{"compound": "free-standing HfO2 slab (parent phase: polar orthorhombic Pca21, orientation: (110), cation layers: 8)", "system": "polar axis c, with 3 × (O added as a peroxide) on each face per 36 Å² cell", "method": "r²SCAN+rVV10", "remark": "not checked against measurements", "percentage change from bulk in the separation of cation layers 7 and 8 (labelled from the surface whose vacuum level is higher) [%]": -0.2}
{"compound": "free-standing rs-AlN(110) (bulk space group Fm-3m, thickness of 16 cation layers)", "system": "bare", "method": "r²SCAN+rVV10", "remark": "this method missed its lab check", "cation layer 7–8 spacing change vs. bulk (layer 1 at surface, avg. of both sides) [%]": -0.1, "cation layer 8–9 spacing change vs. bulk (layer 1 at surface, avg. of both sides) [%]": 0.2}
{"compound": "isolated slab with 12 metal-atom layers built from bulk P21/c Hf0.5Zr0.5O2 in the (010) orientation", "system": "Hf and Zr in alternate planes, bare", "method": "r²SCAN+rVV10", "remark": "this method missed its lab check", "percentage change from bulk in the separation of cation layers 7 and 8 (labelled from the surface whose vacuum level is higher) [%]": 0.0, "percentage change from bulk in the separation of cation layers 8 and 9 (labelled from the surface whose vacuum level is higher) [%]": 0.2, "percentage change from bulk in the separation of cation layers 9 and 10 (labelled from the surface whose vacuum level is higher) [%]": -0.4, "percentage change from bulk in the separation of cation layers 10 and 11 (labelled from the surface whose vacuum level is higher) [%]": 1.5, "percentage change from bulk in the separation of cation layers 11 and 12 (labelled from the surface whose vacuum level is higher) [%]": -7.9}
{"compound": "a free-standing (011) film of 8 cation layers cut from polar orthorhombic (Pca21) ZrO2", "system": "polar axis c, with 3 × (O replaced by 2 F) on each face per 38 Å² cell", "method": "r²SCAN+rVV10", "remark": "not checked against measurements", "deviation of the cation interplanar spacing d_7,8 from its bulk value (planes indexed from the surface with positive polarization charge) [%]": 8.4}